First-principles data

formula, system, functional, remark, "Fermi level, counted upwards from the conduction band minimum, at which the ion takes two electrons and parts into a neutral O vacancy and a distant ion (charge +1) [eV]"
substitutional F at the O site in amorphous InGaZnO4, "oxygen site, nearest neighbors in the defect-free cell: Ga 1.89 Å, Zn 2.07 Å, In 2.13 Å, Zn 2.15 Å", DD-PBE0, a learned potential made the glass; not checked against measurements; one site in one model, 0.27
substitutional F on the O site in amorphous In-Ga-O (In:Ga = 1:1), "O site, first shell in the undefected cell: 2 Ga at 1.82, 2.01 Å + 2 In at 2.16, 2.20 Å", DD-PBE0, a learned potential made the glass; not checked against measurements; one site in one model, 0.12
substitutional fluorine impurity (F_O) in amorphous In-Ga-Zn-O of composition In:Ga:Zn = 2:3:1, "on a threefold-coordinated O site with Ga (1.84, 1.85 Å) and In (2.16 Å) neighbors in the pristine host", HSE06 (relaxed in HSE06), a learned potential made the glass; not checked against measurements; one site in one model, 0.40
substitutional Cl on the O site in amorphous In-Zn-O (In:Zn = 2:1), "on an O site originally bonded to Zn (1.87 Å), In (2.04 Å), Zn (2.05 Å)", HISS, a learned potential made the glass; not checked against measurements; one site in one model; includes a lasting rearrangement of the glass, 0.73
substitutional Cl on the O site in amorphous Ga-Zn-O (Ga:Zn = 5:1), "at an O site with original Ga–O bond lengths of 1.83, 1.84 and 1.92 Å", HISS, a learned potential made the glass; not checked against measurements; one site in one model, -1.00
substitutional F on the O site in amorphous Ga-Zn-O (Ga:Zn = 2:1), "on a threefold-coordinated O site with Ga (1.82, 1.95 Å) and Zn (1.98 Å) neighbors in the pristine host", HSE06 (relaxed in HSE06), a learned potential made the glass; not checked against measurements; one site in one model, 0.15
substitutional fluorine impurity (F_O) in amorphous In-Ga-Zn-O of composition In:Ga:Zn = 1:2:1, "on a threefold-coordinated O site with Ga (1.85, 1.86 Å) and In (2.22 Å) neighbors in the pristine host", DD-PBE0, a learned potential made the glass; not checked against measurements; one site in one model, 0.29
substitutional F on the O site in amorphous In-Ga-O (In:Ga = 3:1), "O site, original bond lengths 1.85 Å (Ga) and 2.17, 2.31, 2.32 Å (In)", HSE06 (relaxed in HSE06), a learned potential made the glass; not checked against measurements; one site in one model, 0.88
substitutional F on the O site in amorphous Ga-Zn-O (Ga:Zn = 1:5), "substitution at O sites coordinated to 1 Ga and 3 Zn, mean of 4 sites", DFT-HSE06, a learned potential made the glass; not checked against measurements, 0.27